| Compound | Symmetry | System | Functional | Remark | Maximum zone-center phonon frequency (no LO-TO splitting) [cm⁻¹] |
|---|---|---|---|---|---|
| cubic InTe | Fm3̄m | - | SevenNet-l3i5 (machine-learned potential) | without LO-TO splitting | 87 |
| tetragonal NaIn₃P₂Te₂ | P4̄m2 | (001) in-plane biaxial strain of -3% | CHGNet 0.3.0+D3(BJ) (machine-learned potential) | without LO-TO splitting | 270 |
| hexagonal AlAgZn | P6̄m2 | - | GGA-PBEsol | without LO-TO splitting | 186 |
| tetragonal FeCd₂Ag | P4/mmm | (001) in-plane biaxial strain of +3% | MACE-MPA-0 (machine-learned potential) | without LO-TO splitting | 175 |